First-principles data

α-cristobalite SiO2(101) with OSiMe3 and OH coverages of 2.4 and 2.4 nm⁻², C atom (in a molecule with no bond to the surface; bonded to 3 H and C; one of 3 alike) of intact adsorbed (3-aminopropyl)triethoxysilane, surface concentration Γ = 0.61 nm⁻²
functional: PBEsol ΔSCF on r2SCAN+rVV10 geometries
remark: its lab check passed, but had no case like this; one of several forms of this termination
C 1s BE (vs. E_vac of the adsorbate-free surface, one-point calibration to experiment): 290.02 eV

fluorinated monoclinic HfO2(-111) surface (18.3 F/nm²), C atom (bonded to 3 H and N; one of 2 alike) of intact adsorbed HNMe2, surface concentration Γ = 0.76 nm⁻²
functional: PBEsol ΔSCF on r2SCAN+rVV10 geometries
remark: its lab check passed, but had no case like this; the surface is metastable, as it has a lower form; a bond of the surface opens
C 1s BE (vs. E_vac of the adsorbate-free surface, one-point calibration to experiment): 291.55 eV

chlorinated α-Al2O3(0001), with 5.1 terminal Cl and 5.1 bridging OH per nm², C atom (in C4H10AlO; bonded to 3 H and C; 1.4 Å above the adsorbate-free surface's top heavy atom) of the adsorbed product of the step O-H* + AlMe2(OiPr) → O-AlMe(OiPr)* + CH4, surface concentration Γ = 0.73 nm⁻²
functional: PBEsol ΔSCF on r2SCAN+rVV10 geometries
remark: its lab check passed, but had no case like this; the product may have lower forms
C 1s BE (vs. E_vac of the adsorbate-free surface, one-point calibration to experiment): 290.74 eV